DFT results

TiNbTe in P4/nmm; r2SCAN+D3(BJ); lattice constant a 3.460 Å; lattice constant c 10.51 Å; density 7.084 g/cm³; mean distance to the nearest neighbour 2.825 Å; mean distance from Nb to its 14 nearest neighbours 3.069 Å
Cs₂SnCl₃Br in I4mm, (100) slab, 11.0 Å thick film; HISS+SOC; calculated band gap 3.4 eV
HfTaNi₆ in P6̄m2, neutral V_Ni defect (site 2 of 2), vs. pure elements, 24 atoms/cell; r2SCAN+rVV10; formation energy 1.9 eV
ordered Zr₀.₅Ti₀.₅Se₂ in P2/m, Nb_Zr defect, on 1 of 4 sublattice sites; HSE06+D3(BJ); density of states within about 0.4 eV of the Fermi level 0.254 states/eV per atom